Within LC-ωPBE-D3(BJ)/SMD//B3LYP-D4 with no outer waters, the aqueous conversion of [Ru(NO3)2(H2O)4] (octahedral, singlet, ligand bound by 2 O) to [Ru(NO3)2(H2O)3] (octahedral, singlet, ligand bound by 3 O) (balanced by liquid water; ligand, in any protonation state: nitrate) (remark: not checked against measurements) is found to have a standard Gibbs energy change at 25 °C of 17.8 kJ/mol.

The etch step (*CH2)2(*O)SiF + H2O(g) → (*CH2)2SiF(OH) + *OH (H2O breaking the Si-O back bond; CH2 in place of two of the site's O neighbours) on OH-terminated SiO$_2$(101) (α-cristobalite, single silanols, 4.9 OH nm⁻²) (1.63 nm² cell) was studied in r2SCAN+rVV10 (remark: charges from the smooth valence density), where its Bader charge of the reacting Si atom at the transition state equals 3.01 e and its Bader charge of the reacting H atom at the transition state equals 0.66 e.

Cleavage along the (011) plane of titanium disilicide (No. 63) (C49 structure, axes a < c < b, a corrugated cut whose sides interlock by 0.40 Å, with Si outermost on both sides) was studied in r2SCAN (remark: this cut was chosen for its relaxed work, and a flat one may break fewer bonds), where its traction (at a rigid opening of 0.15 Å) equals 16.7 GPa, its traction (at a rigid opening of 0.3 Å) equals 27.0 GPa, its traction (at a rigid opening of 0.45 Å) equals 32.4 GPa, its traction (at a rigid opening of 0.6 Å) equals 33.7 GPa, its traction (at a rigid opening of 0.8 Å) equals 29.0 GPa and its traction (at a rigid opening of 1.05 Å) equals 17.9 GPa.

Within LDA, P42/nmc-phase ZrO$_2$ whose cation sites are 6.25% Sc and whose anion sites are 3.12% H (stress-free, one quasi-random Zr30Sc2O62H2 cell) (remark: the same calculation in r2SCAN+rVV10 missed its lab check) is found to have an energy relative to the polar Pca21 phase of 5.9 meV per formula unit.

oxygen vacancy with incorporated sulfur near the interface between amorphous SiO$_2$ and the amorphous InGaZnO$_4$ beneath it (6.4 Å into the amorphous InGaZnO4 from interface 1) was studied in r2SCAN (remark: one site in one model; a nearby site is lower; a lower state of another sort isn't counted; a lower structure may be missing; the passivant doesn't stay bonded at the defect; includes a wider rearrangement of the stack; an unsure charge correction; not checked against measurements), where its binding energy (positive if bound) relative to a free S atom (Fermi level at the VBM of amorphous InGaZnO4) equals 7.05 eV and its binding energy (positive if bound) relative to a free S atom (Fermi level at mid-gap of amorphous InGaZnO4) equals 4.02 eV.

The O atom (of those within 4 Å) whose 1s level changes most at an O vacancy (charge 0) in amorphous multicomponent oxide with In, Ga and Zn cations in a mole ratio of 2:3:1 was studied in LAK with a full core hole on r2SCAN geometries (remark: such values missed their lab check; a learned potential made the glass; some sites may ionize in a larger cell; some sites include a lasting rearrangement of the glass), where its scatter (1σ) of the centroid of the O K-edge absorption (over 32 sites) equals 0.30 eV, its centroid of the O K-edge absorption (over 528 to 548 eV, with 1 eV broadening, calibrated to ZnO's measured peak, mean over the 6 sites where it's bonded to 2 In and 1 Ga) equals 538.46 eV, its centroid of the O K-edge absorption (over 528 to 548 eV, with 1 eV broadening, calibrated to ZnO's measured peak, mean over the 3 sites where it's bonded to 2 In, 1 Ga and 1 Zn) equals 538.51 eV, its centroid of the O K-edge absorption (over 528 to 548 eV, with 1 eV broadening, calibrated to ZnO's measured peak, mean over the 3 sites where it's bonded to 3 In and 1 Zn) equals 538.21 eV, its centroid of the O K-edge absorption (over 528 to 548 eV, with 1 eV broadening, calibrated to ZnO's measured peak, mean over the 5 sites where it's bonded to 1 In and 2 Ga) equals 538.72 eV and its centroid of the O K-edge absorption (over 528 to 548 eV, with 1 eV broadening, calibrated to ZnO's measured peak, mean over the 4 sites where it's bonded to 1 In, 1 Ga and 1 Zn) equals 538.28 eV.

Within transition-state theory on PBEsol with r2SCAN+rVV10's prefactor, a single Rh atom adsorbed at an A-type, square-microfaceted step of Au(111) (remark: the same calculation in r2SCAN+rVV10 missed its lab check on barriers; the adatom is metastable, as it's lower once it enters or rearranges the surface) is found to have a rate per path of hopping on the terrace (25 °C) of 3.5e+09 s⁻¹, a rate per path of hopping on the terrace (100 °C) of 1.2e+10 s⁻¹ and a rate per path of hopping on the terrace (250 °C) of 5.2e+10 s⁻¹.

Substitutional Ge adjacent to substitutional B in cubic diamond (carbon) (in its lowest form at each charge) was studied in HSE06 (remark: the pair may not be bound), where its relaxation volume (charge -1, Fermi level at the valence band top) equals 12.5 Å³, its relaxation volume (charge -1, Fermi level at the conduction band bottom) equals 11.6 Å³, its slope of the formation energy with tensile biaxial strain in the (001) plane (charge -1, Fermi level at the valence band top) equals -645 meV/%, its slope of the formation energy with tensile strain under uniaxial stress along [110] (charge -1, Fermi level at the valence band top, minimum over orientations) equals -320 meV/% and its slope of the formation energy with tensile strain under uniaxial stress along [110] (charge -1, Fermi level at the valence band top, maximum over orientations) equals -318 meV/%.